Computed values

Calculations on Be1 Cd3 Te4 [P-43m, no. 215] with HSEsol yield a theoretical minimum direct band gap of 2.07 eV, a theoretical E_g (with SOC) of 1.77 eV, a crystal density of 5.82 g/cm^3 and an energy relative to the most stable decomposition products of 32 meV/atom. With hybrid DFT (HSE06), we obtain for Hf1 O5 Te1 [P21/c, no. 14] a theoretical minimum direct band gap of 4.16 eV.